DFT results

crystal	system	functional	remark	areal density of contacts from the film's Zr to the electrode's O [per nm²]	shortest length of contacts from the film's Zr to the electrode's O [Å]	mean length of contacts from the film's Zr to the electrode's O [Å]	areal density of contacts from the film's O to the electrode's Ir [per nm²]	shortest length of contacts from the film's O to the electrode's Ir [Å]	mean length of contacts from the film's O to the electrode's Ir [Å]
shorted metal-ferroelectric-metal structure of Pca2_1 Hf0.5Zr0.5O2(001) with O-terminated IrO2(100) as top and bottom electrodes	8 cation planes thick, ordered alloy, rutile IrO2 strained to fit the film, abrupt single-domain model, polarization counted from cubic fluorite, with 1/2 N added for each outermost cation at its top interface, polarized away from the top interface, at the interface that the polarization points away from	r²SCAN+rVV10	not checked against measurements; an electrode reconstructed; the film reconstructed here	3.8	1.89	2.07	5.0	1.99	2.02